First-principles data

According to r²SCAN with semicore states, an O atom (bonded to 2 In, 1 Ga and 1 Zn at 1.89 to 2.29 Å) in melt-quenched amorphous InGaZnO4 (quench rate 270 K/ps) (defect-free, melt-quenched sample 3) (remark: such values missed their lab check; a learned potential made the glass; the sign means little, as η is near 1) has a ¹⁷O NMR quadrupolar coupling parameter C_Q of 2.25 MHz.